{"formula": "ScTlGeBr₆", "sg": "P312, trigonal", "xc": "LDA", "remark": "doubtful: it includes the strain energy of another functional's geometry", "formation enthalpy [eV per atom]": -1.37}
{"formula": "PdAgZnIn", "sg": "F4̄3m, cubic", "xc": "HSE06", "remark": "doubtful: it includes the strain energy of another functional's geometry", "formation enthalpy [eV per atom]": -0.36}